DFT results

[DD-RSH-CAM] alpha-Ga2O3 (space group R-3c), Sr on Ga's site: shortest Sr–O separation, defect charge +3 = 2.26 Å, off-center distance of the Sr dopant, charge state +3 = 0.65 Å, shortest Sr–O separation, defect charge +1 = 2.24 Å, off-center distance of the Sr dopant, charge state +1 = 0.52 Å, shortest Sr–O separation, defect charge -1 = 2.20 Å, off-center distance of the Sr dopant, charge state -1 = 0.38 Å
[rev-vdW-DF2//r2SCAN+rVV10] otherwise clean InN(10-10), reaction Cl* + H* → HCl(g) (recombinative desorption) at two bonded surface atoms (In-Cl and N-H), 1.61 nm² cell (remark: not checked against measurements): reaction energy with products at infinite separation = 2.96 eV, reaction energy, final state = products on the surface before desorption = 2.57 eV, desorption energy of the gaseous product = 0.39 eV
[rev-vdW-DF2] an adlayer of CO on Al/Ru-terminated RuAl(110), 1.01 nm² cell: electron work function at a surface coverage of 1.0 nm⁻² = 5.21 eV, mean Bader charge per adsorbate at 1.0 per nm² = -0.28 e, electron work function at a surface coverage of 3.9 nm⁻² = 5.88 eV, mean Bader charge per adsorbate at 3.9 per nm² = -0.26 e, electron work function at a surface coverage of 5.9 nm⁻² = 6.23 eV, mean Bader charge per adsorbate at 5.9 per nm² = -0.25 e
[r2SCAN+rVV10 on rev-vdW-DF2 geometries] bare (1-102) surface of α-Al2O3, ordered monolayer of the amine C6H7N (R-NH2 → RNH2*, R = phenyl) (remark: this kind of calculation missed its lab check): surface coverage giving the lowest energy per molecule, out of 2.74 and 4.11 = 2.74 molecules/nm²
[r2SCAN ΔSCF on r2SCAN+rVV10 geometries] bare In0.5Ga0.5As(110), surface Ga atom (bonded to 3 As, and to Cl of the adsorbate; 0.4 Å below the adsorbate-free surface's top heavy atom) beside reacted SiCl4 (split into Cl3Si (on As) and Cl (on Ga)), coverage 0.69 per nm² (remark: its lab check passed, but had no case like this; the alloy is an ordered stand-in; its calibration, in a metal, may not carry over; other products may be lower): Ga 2p3/2 binding energy (referenced to the vacuum level of the adsorbate-free surface, calibrated to one measured line) = 1121.92 eV
[HISS] O_i near the a-HfO2/a-In2O3 interface, 1.7 Å into the amorphous HfO2 from interface 2, bonded to 2 In + 1 O at charge +2, bonded to 2 Hf + 1 In at charge -2 (remark: one site in one model; shallow levels aren't counted; includes a wider rearrangement of the stack; the defect moves or rebonds away from this site; its depth differs with its charge): equilibrium charge state for E_F = E_VBM of a-In2O3 = 2 e, q(E_F = E_CBM), a-In2O3 = -2 e
[HSE06 on r2SCAN+rVV10 geometries] bilayer of SnSSe (Se-Sn-S from the bottom) on ZrS2 in AbC AcB stacking, anion positions in capital letters, lowest plane first, strained to remove the lattice mismatch (remark: not checked against measurements): computed bandgap energy = 1.48 eV
[r2SCAN+rVV10] bare W(110) surface, band of the skeletal bend at CH bonded to two C and two W (mixed with the W-C stretch of CH bonded to two C and W; one mode per cell) at the reacting site after the step RuCp2 → Ru(C5H5)* + C5H5*, 1.1 nm² per periodic cell (remark: the product may have lower forms): band composition (share of the assigned motion) = 41 %
[r2SCAN ΔSCF on r2SCAN+rVV10 geometries] hydroxylated w-ZnO(0001) with a bridging OH coverage of 5.6 nm⁻², surface Zn atom (bonded to 3 O, and to O of the adsorbate; 1.3 Å below the adsorbate-free surface's top heavy atom) beside adsorbed atomic O, 0.92 nm⁻² coverage (remark: the slab has an unscreened polarization field; the slab's own field lowers the top's lines by roughly 0.2 eV against the substrate's; its calibration, in a metal, may not carry over; a bond of the surface opens): Zn 2p3/2 binding energy (referenced to the vacuum level of the adsorbate-free surface, calibrated to one measured line) = 1024.48 eV
[PBEsol ΔSCF on r2SCAN+rVV10 geometries] pristine Cu(110), N atom (in H3N2; bonded to H and N, and to 2 Cu of the surface) of the adsorbed product of the step N2H4 → NHNH2* + H* (N2H4 dissociates at a bond to H), 0.93 nm⁻² coverage (remark: not checked against measurements; the product may have lower forms): N 1s binding energy shift with respect to N bound to 2 H and another N in gaseous N2H4 (adsorbate-free surface's work function added) = -2.53 eV
[r²SCAN] Si (silicon), (Al_{Si} + Ga_{Si}) complex, total magnetic moment 0 μB for q = 0 and 1 μB for q = -1 (remark: such energies were too low in their lab check): vertical emission energy for radiative capture of an electron by the defect in charge state 0 = 0.37 eV, optical ionization energy (vertical) for electron detrapping from charge -1 = 0.64 eV, vertical emission energy for radiative hole capture at charge state -1 = 0.13 eV, vertical valence-band-to-defect transition energy, initial charge 0 = 0.41 eV
[rev-vdW-DF2] solid Ga2(C8H5F3NO)2(OtBu)4 (C8H5F3NO has SMILES [O-]C(=Cc1ccccn1)C(F)(F)F), molecular crystal, SG P21/c, 4 f.u./primitive cell, hypothetical packing modeled on the Al analog: mean distance between bonded gallium and oxygen atoms = 1.929 Å, mean distance between bonded gallium and nitrogen atoms = 2.121 Å, nearest H–H distance between neighbouring molecules = 2.14 Å, shortest intermolecular carbon–hydrogen contact distance = 2.73 Å, nearest C–C distance between neighbouring molecules = 3.38 Å
[GGA-PBEsol] OH/H-terminated GaAs(110) (one OH on each surface Ga, one H on each surface As), band of the antisymmetric C-H stretch of CH3 bonded to Si (6 modes per cell) at the reacting site after the step O-H* + SiMe3(NMe2) → O-SiMe3* + HNMe2, 1.4 nm² per periodic cell (remark: the product may have lower forms): intensity-weighted band center in the harmonic approximation = 3027 cm^-1
[r²SCAN] amorphous Ga-Zn-O with Ga:Zn = 1:5, Ga atom (with a share of the trapped electrons; neighbours O at 1.88, 1.88 and 1.99 Å; nearest metal Zn at 2.50 Å; 2.54 Å from the defect) at interstitial H (charge -1; as a hydroxyl; nearest metals Zn at 2.3 Å, Zn at 2.4 Å, Zn at 2.5 Å, Ga at 2.5 Å and Zn at 2.7 Å) (remark: such values missed their lab check; a learned potential made the glass; metals trap two of the electrons, and in HSE06 such forms are almost never as stable as charge +1; includes a lasting rearrangement of the glass): ⁷¹Ga QCC (C_Q) = -22.0 MHz, asymmetry parameter of the nuclear quadrupole interaction = 0.52
[optB86b-vdW on r2SCAN geometries] Ni2Si (dinickel silicide) (space group Pnma, orthorhombic), vacancy-mediated migration of sodium, at a Ni lattice site with a paired Ni vacancy, cell axes ordered b < a < c, rich limits bounded by the pure elements or by spontaneously forming vacancies, no competing compounds included (remark: the same calculation in r2SCAN missed its lab check; diffusion in real samples may be far faster): activation energy of diffusion with equilibrium vacancies, Ni-rich = 2.31 eV, activation energy of diffusion with equilibrium vacancies, Si-rich = 1.50 eV
[r²SCAN] HfZrO4 (space group Pc), F on O's site next to Si on Hf's site, polar orthorhombic phase, Hf and Zr in alternate (001) planes, charge +1, at a 3-fold site of O, C1 symmetry, atom: the defect's Si, with 4 O and 1 Zr as neighbours: Einstein frequency along the stiffest axis (all other atoms fixed) = 723 cm^-1, middle principal Einstein frequency of the atom with the rest of the lattice held fixed = 655 cm^-1, ν̃_E (softest axis, all other atoms fixed) = 522 cm^-1